* dissociation of adsorbed CH3CH2OH into adsorbed CH3CHOH and H on Ru(0001) with 1.9 preadsorbed Cp ligands per nm², periodic surface cell of 1.59 square nanometres: harmonic transition-state theory on RPBE//rev-vdW-DF2 (remark: the reactant is unbound in this method, so this means little) base-10 logarithm of the forward reaction rate constant in s⁻¹ at 200 °C 4.5, base-10 logarithm of the forward reaction rate constant in s⁻¹ at 300 °C 5.9, base-10 logarithm of the forward reaction rate constant in s⁻¹ at 400 °C 6.9
* SiC in F-43m, no. 216, P substituting for Si at the C core of a 90° Shockley partial, Burgers vector 1/6⟨112⟩, line along ⟨110⟩, glide plane (111), core structure: glide set, with the double-period reconstruction, one defect per 12.3 Å of line: HSE06 on r2SCAN geometries (remark: the same calculation in r2SCAN missed its lab check in Si) segregation energy to the dislocation for charge state +1, sign chosen so that positive means attraction 0.30 eV
* interstitial H in amorphous In-Ga-Sn-Zn oxide (In:Ga:Sn:Zn = 2:1:1:2), mean over sites: DD-PBE0 (remark: a learned potential made the glass; not checked against measurements; leaves out levels buried in the valence band, so may be too shallow; some of its traps are shallow in r2SCAN, and may ionise in a larger cell) KS defect level (filled) relative to CBM, q = -1, hydroxyl configuration beside two trapped electrons -1.42 eV
* amorphous InGaZnO4 (cooled at 270 K/ps), In atom (with a share of the trapped electrons; neighbours O at 2.16, 2.22, 2.23 and 2.34 Å; nearest metal Zn at 2.61 Å; 1.88 Å from the defect) at an O vacancy with one H 3.6 Å away (charge -1; as H on metal; the missing O was bonded to 2 In and 1 Ga; the metals nearest to the vacant site are Zn at 1.5 Å, In at 1.9 Å, Zn at 2.1 Å, Zn at 2.6 Å and Ga at 3.0 Å): HSE06 ΔSCF on r2SCAN geometries (remark: not checked against measurements; a learned potential made the glass; metals trap two of the electrons, and in HSE06 such forms are almost never as stable as charge +1; includes a lasting rearrangement of the glass; without the cell's charged background, about 0.2 eV higher per unit of positive charge) In 3d XPS binding energy shift vs. the mean over In atoms in the defect-free film -0.13 eV